Calculated properties

* Zn3S2Se [Imm2], (100) surface, 3.9 Å film: MACE-MPA-0 (machine-learned potential) surface formation energy 0.29 J m-2
* stishovite (SiO2) [P42/mnm], (100) surface, 10.6 Å film: non-SCC DFTB (tight binding) surface formation energy 0.88 J m-2; vs lab value: SiO2 (phase not stated): mean surface energy = 0.287 J/m²
* zinc blende GaP (110) surface, 9.6 Å film: revPBE (remark: doubtful: it includes the strain energy of another functional's geometry) surface formation energy 0.67 J m-2; vs lab value: surface energy = 0.94 J/m² ((110) face, fracture energy, fracture experiments)
* B2 CoTi (110) surface [Pm$\bar{3}$m, no. 221], 8.4 Å film: PET-OMat-S (machine-learned potential) surface formation energy 1.70 J m-2
* rock-salt ZnO [Fm-3m], (110) surface, 7.6 Å film: PET-OMat-S (machine-learned potential) surface formation energy 1.41 J m-2
* LuScO$_{3}$ (11$\bar{2}$0) surface [P3m1, no. 156], 6.9 Å film: MACE-MPA-0 (machine-learned potential) surface formation energy 1.33 J m-2
* SnGeTe$_{2}$ (010) surface [Cm, no. 8], 8.6 Å film: PBEsol surface formation energy 0.32 J m-2
* rhombohedral Sb (0001) surface [R$\bar{3}$m, no. 166], 11.1 Å film: PET-MAD-S 1.6 (machine-learned potential) surface formation energy 0.19 J m-2
* Hf$_{2}$S (10$\bar{1}$0) surface [P6$_{3}$/mmc, no. 194], 11.7 Å film: SevenNet-0 (machine-learned potential) surface formation energy 1.51 J m-2
* GaAl$_{3}$N$_{4}$ (11$\bar{2}$0) surface [P3m1, no. 156], 7.9 Å film: PBEsol (remark: doubtful: it includes the strain energy of another functional's geometry) surface formation energy 2.26 J m-2
* Sn$_{2}$AsI (11$\bar{2}$0) surface [R$\bar{3}$m, no. 166], 8.5 Å film: PET-MAD-S 1.6 (machine-learned potential) surface formation energy 0.29 J m-2
* InGa$_{2}$PAs$_{2}$ (100) surface [I$\bar{4}$m2, no. 119], 6.1 Å film: PBEsol surface formation energy 0.71 J m-2
* Hf$_{2}$N$_{2}$O (101) surface [I4/mmm, no. 139], 11.2 Å film: PBEsol surface formation energy 1.15 J m-2
* rock salt TaC (110) surface [Fm$\bar{3}$m, no. 225], 6.3 Å film: optB88-vdW (remark: doubtful: it includes the strain energy of another functional's geometry) surface formation energy 3.50 J m-2; vs lab value: TaC (phase not stated): mean surface energy = 1.29 J/m² (1373 K)
* Mg$_{6}$SiSn$_{2}$ (001) surface [Immm, no. 71], 21.0 Å film: PET-MAD-S 1.6 (machine-learned potential) surface formation energy 0.76 J m-2
* wurtzite ZnS (10$\bar{1}$0) surface [P6$_{3}$mc, no. 186], 9.8 Å film: LDA (remark: doubtful: it includes the strain energy of another functional's geometry) surface formation energy 0.67 J m-2